| crystal | space group | system | method | result |
|---|---|---|---|---|
| Be3 Cd1 Se4 | R3m | temperature: 300, mass of: Se, mass: 32.1 | Boltzmann equation in r²SCAN, with Se's mass set to 32.1 | orientation-averaged phonon thermal conductivity at 300 K from the Boltzmann transport equation using r²SCAN and a modified mass for one element 13.34 W/m·K; maximum directional κ$_{L}$ at 300 K from the r2SCAN phonon Boltzmann transport equation with one element's mass modified 16.45 W/m·K; κ$_{lat}$ along the lowest-conductivity axis (T = 300 K, BTE, r²SCAN, mass of one atomic species changed) 7.11 W/m·K; ratio of κ$_{ph}$ along the most conductive direction to that along the least conductive at 300 K with one element assigned a different mass (Boltzmann transport, r²SCAN meta-GGA) 2.31; isotopically pure average lattice thermal conductivity at 300 K (r2SCAN, BTE, one element's mass changed) 14.23 W/m·K; average phonon linewidth-to-frequency ratio at 300 K from the r2SCAN Boltzmann transport equation with the mass of one element modified 1.08 % |
| In8BiAs7 | F-43m | - | r²SCAN+rVV10 | net magnetization 0.00 μ_B/atom |